Calculated properties

compound & space group & theory & electron mass (at 12° from the normal to the bc plane) [m_e] & electron mass (at 12° from c) [m_e] & electron mass (along b) [m_e] \\
\hline
monoclinic SrSnO$_{3}$ & P2$_{1}$/m & r²SCAN & 0.42 & 0.44 & 0.45 \\